HSE06 gives interstitial O next to interstitial O in HfO2 (space group Pca21) (charge +1, spin 1/2, about C1 symmetry, nucleus: Hf with 8 O at 1.99 to 2.28 Å, 2.97 Å from the atom with the most spin) (remark: this charge is never the stable one; the electron may be partly the host's own; the isotropic part lacks core polarization) a principal ¹⁷⁷Hf hyperfine value (smallest in size) of 6.52 MHz, a principal ¹⁷⁷Hf hyperfine value (middle in size) of 6.84 MHz and a principal ¹⁷⁷Hf hyperfine value (largest in size) of 12.0 MHz.
HSE06 gives As on N's site in wurtzite AlN (space group P63mc) (net spin 1 μB at charge +3 and 2 μB at charge +2) (remark: the spin is unsure; a lower electronic state was found; such values missed their lab check) a relaxation energy (charge +3, from the geometry of charge +2) of 1.06 eV and a relaxation energy (charge +2, from the geometry of charge +3) of 2.67 eV.